Calculated properties

We ran r2SCAN+rVV10 on SrLa5Se8 (space group I-4) and found that its shear modulus G is 32.4 GPa, its modulus of elasticity in tension is 83.7 GPa, its Poisson's ratio ν is 0.29, its density is 6.26 g/cm3, its bulk modulus −V(∂P/∂V) is 66.4 GPa and its universal anisotropy index A^U is 0.16.
When Ir1 O6 Ta1 Zn1 (space group P4$_2$nm) is calculated with DFT (r2SCAN), the antiferromagnetic ordering temperature is 58 K, the magnetic ordering temperature in the mean-field approximation is 91 K, the T$_{CW}$ is -118 K, the bandwidth of the spin-wave dispersion is 31 meV, the maximum spin-wave velocity is 12 km s⁻¹ and the magnon velocity (minimum) is 8.3 km s⁻¹.